Simulation summary

- YZnSn (P6$_3$/mmc, no. 194), relaxed using the r2SCAN functional: r²SCAN product ρλ of resistivity and mean free path (constant mean free path, along a) 46.9 ×10⁻¹⁶ Ω m², product ρλ of resistivity and mean free path (constant mean free path, along c) 87.9 ×10⁻¹⁶ Ω m², product ρλ of resistivity and mean free path (constant mean free path, from the conductivity's mean over directions) 55.6 ×10⁻¹⁶ Ω m²
- adsorbed TMA on clean nickel (111), non-dissociative adsorption, θ = 1.20 nm⁻²: r2SCAN+rVV10 (remark: at best metastable, as a reacted form is lower in r2SCAN+rVV10) deformation energy of the surface 0.26 eV, deformation energy of the adsorbate 2.36 eV, interaction energy of the deformed adsorbate and surface -4.31 eV, nonlocal dispersion term of the adsorption energy -0.55 eV
- gas-phase dissociation Ru(allyl)(cod)⁻ → Ru(cod) + allyl⁻, cod: 1,5-cyclooctadiene: ωB97M-V//ωB97X-D3(BJ) (remark: not checked against measurements) dissociation energy at 0 K 3.46 eV
- monoclinic HfO$_2$, In-for-Hf substitution ($\mathrm{In_{Hf}}$), charge +1, spin 1, about C1 symmetry, nucleus: Hf with 7 O at 2.07 to 2.19 Å, 3.7 Å from the atom with the most spin: HSE06 (remark: a lower, rearranged state exists; the isotropic part lacks core polarization) isotropic ¹⁷⁷Hf hyperfine coupling a -11.3 MHz, axial ¹⁷⁷Hf hyperfine coupling b (A∥ = a + 2b) 0.37 MHz